Simulation summary

When NaMg2AlS4 (space group I-42m) (-1.2% biaxial strain in the (100) plane) is calculated with AM05, the theoretical band gap is 3.36 eV.

When InK2O4Y (space group P2/m) is calculated with r2SCAN meta-GGA (remark: without LO-TO splitting), the highest zone-center phonon frequency is 512 cm⁻¹.

We ran DFT (PBEsol) on PS2Se2Tl (space group P1) and found that its elastic Debye temperature is 162.5 K.

When ScGe2BiSe5 (space group P3m1) is calculated with HSE12s, the theoretical band gap is 0.00 eV.

We ran r2SCAN meta-GGA on Ni2Pt7 (space group P-31m) (+0.8% biaxial strain in the (11-20) plane) and found that its density of states within about 0.2 eV of the Fermi level is 0.876 states/eV per atom, its spin polarisation near the Fermi level is -26.99 %, its largest spin moment on one atom is 1.234 μB, its energy relative to the unstrained cell is 2.157 meV/atom and its mean in-plane stress, positive in tension is 2.872 GPa.

We ran vdW-DF-cx on Co3InN (space group Pm-3m) and found that its net magnetic moment is 0.51 μB per atom.

When AsCl6K2Tl (space group R3) (+0.8% biaxial strain in the (11-20) plane) is calculated with HSE06 hybrid DFT, the volume is 32.6 Å³ per atom.

We ran AM05 on Ge8Pb3Si (space group P1) (remark: doubtful: it includes the strain energy of another functional's geometry) and found that its formation energy is 0.18 eV per atom.

When La4AuGa (space group P4/mmm) is calculated with r2SCAN meta-GGA, the volume is 29.6 Å³ per atom.

When InRbSe (space group Cmcm) is calculated with DFT-LDA (remark: doubtful: it includes the strain energy of another functional's geometry), the formation energy is -0.80 eV per atom.

When Co2CuIn6Pd3 (space group R-3) is calculated with r2SCAN meta-GGA, the density of states within about 0.4 eV of the Fermi level is 0.554 states/eV per atom.

We ran DFT (PBEsol) on AgBSSe (space group I212121) and found that its formation energy is -0.18 eV per atom.

When Cd4MgSe3Te2 (space group P1) is calculated with PET-OMat-S (machine-learned potential), the shear modulus (Hill average) is 14.55 GPa, the Young's modulus (Hill average) is 38.92 GPa, the Poisson's ratio (Hill average) is 0.337, the longitudinal speed of sound in a polycrystal is 3.428 km/s, the transverse speed of sound in a polycrystal is 1.699 km/s and the elastic Debye temperature is 179.2 K.

We ran r²SCAN+SOC on CdSnZn2Te4 (space group C2/m) (+2% biaxial strain in the (010) plane) and found that its density of states within about 0.2 eV of the Fermi level is 0.151 states/eV per atom.

We ran MACE-MPA-0 (machine-learned potential) on HgSTeZn (space group R3m) and found that its volume is 28.4 Å³ per atom.

When Mo4Ru3W (space group P4/mmm) is calculated with HSE06 hybrid DFT (remark: doubtful: it includes the strain energy of another functional's geometry), the formation energy is 0.25 eV per atom.

When C54 titanium disilicide (-1.2% biaxial strain in the (001) plane) is calculated with r2SCAN meta-GGA, the density of states within about 0.2 eV of the Fermi level is 0.343 states/eV per atom, the energy relative to the unstrained cell is 4.334 meV/atom and the mean in-plane stress, positive in tension is -4.417 GPa.

When Cl3InK (space group R3) (-1% biaxial strain in the (0001) plane) is calculated with evGW0@r²SCAN, the theoretical smallest direct gap is 4.918 eV.

When GePt2SiTi2 (space group P-4m2) (-2.4% biaxial strain in the (001) plane) is calculated with TPSS, the energy relative to the unstrained cell is 13.62 meV/atom and the mean in-plane stress, positive in tension is -4.421 GPa.

When Sb3GaN4 (space group P3m1) is calculated with HISS, the theoretical band gap is 0.00 eV.

We ran r²SCAN+SOC on InGa2B2Sb5 (space group R3m) and found that its volume is 25.6 Å³ per atom.

When LiSeTeY (space group R3m) is calculated with DFT-LDA, the formation energy is -1.59 eV per atom.

We ran r2SCAN meta-GGA on AsB4P2Sb (space group P-4m2) (-1.5% uniaxial strain along [001]) and found that its mean transverse strain is 0.302 %.

When magnesium tin nitride (MgSnN2) (space group I-42d) is calculated with DFT (PBEsol) (remark: doubtful), the mean electronic relative permittivity is 6.386 and the long-wavelength refractive index (mean over directions) is 2.527.